Calculated properties

## Pt4PdAu [P4/mmm]
BEEF-vdW results
DOS within ~0.4 eV of E_F: 1.403 states/eV per atom

## Zr4NiZn3 [P4/mmm]
DFT (PBEsol) results
DOS within ~0.4 eV of E_F: 0.778 states/eV per atom

## LaPtSb [P63mc], neutral La interstitial, 24-atom cell
OFR2 results
DOS within ~0.4 eV of E_F: 0.432 states/eV per atom

## ordered PtGe0.5Si0.5 [Pmc21], neutral platinum vacancy (V_Pt) (site 3 of 4), supercell of 32 atoms
DFT (PBEsol) results
DOS within ~0.4 eV of E_F: 0.268 states/eV per atom

## TiCoGe [Pnma], substitutional gallium impurity at the germanium site (Ga_Ge), 1/8 substitution
r2SCAN+SOC results
DOS within ~0.4 eV of E_F: 0.689 states/eV per atom

## TiNbAlC [P-3m1], substitutional tantalum impurity at the titanium site (Ta_Ti), 1/8 substitution
r2SCAN meta-GGA results
DOS within ~0.4 eV of E_F: 0.316 states/eV per atom

## WAl4 [P1], substitutional iron impurity at the aluminum site (Fe_Al) (site 5 of 7), 1/24 substitution
vdW-DF-C09 results
DOS within ~0.4 eV of E_F: 0.385 states/eV per atom
degree of spin polarisation around E_F: -4.26 %
total spin magnetic moment of the cell: 2.827 μ_B
highest spin moment of any atom: 2.349 μ_B

## LiZrAu4 [F-43m]
DFT (PBEsol) results
DOS within ~0.4 eV of E_F: 0.607 states/eV per atom

## SrMgAu2Ge2 [C2/m], substitutional copper impurity at the gold site (Cu_Au), 1/8 substitution
DFT-LDA results
DOS within ~0.4 eV of E_F: 0.387 states/eV per atom

## A15 V3Au, substitutional lutetium impurity at the gold site (Lu_Au), dopant: Lu, 12.5%
r2SCAN-L results
DOS within ~0.4 eV of E_F: 1.360 states/eV per atom

## InGaNAs [P3m1]
r2SCAN meta-GGA results
DOS within ~0.4 eV of E_F: 0.077 states/eV per atom

## WFePd6 [P4/mmm]
HSEsol results
remark: doubtful: the cells may be in different spin or electronic states, so their differences needn't come from the stated change
DOS within ~0.4 eV of E_F: 0.551 states/eV per atom
degree of spin polarisation around E_F: -34.34 %

## Co4Pt5Ni [P4/mmm], Mn substituting for Co (site 2 of 2), 25% Mn
DFT (PBEsol) results
DOS within ~0.4 eV of E_F: 1.194 states/eV per atom
degree of spin polarisation around E_F: -37.31 %
total spin magnetic moment of the cell: 11.83 μ_B
highest spin moment of any atom: 3.565 μ_B

## CaRh2Ge2 [I4/mmm]
HSE06 hybrid DFT results
DOS within ~0.4 eV of E_F: 0.249 states/eV per atom

## TaPd6Zn [P4/mmm], neutral Pd vacancy (next to 8 Pd and 4 Zn), 32-atom cell
OFR2 results
DOS within ~0.4 eV of E_F: 0.468 states/eV per atom

## VFe4Al3 [P4/mmm]
r2SCAN meta-GGA results
DOS within ~0.4 eV of E_F: 0.658 states/eV per atom
degree of spin polarisation around E_F: -60.93 %
highest spin moment of any atom: 1.002 μ_B